First-principles data

Within RPBE//r2SCAN+rVV10, the etch step H2O2(g) → H2O (near the surface, with no covalent bond to it) + O (on its neighbour Si and the site's own Si), with the surface's Si-Si (the named bond) parted (the first reaction of H2O2 near the Si-Si back bond of (*Si)3SiH) on Si(111) terminated with one H per outermost Si atom (1.15 nm² supercell) (remark: not checked against measurements) is found to have an adsorption energy before reaction (negative if bound) of 0.16 eV and a reaction energy (from the separated reactants to the product) of -3.65 eV.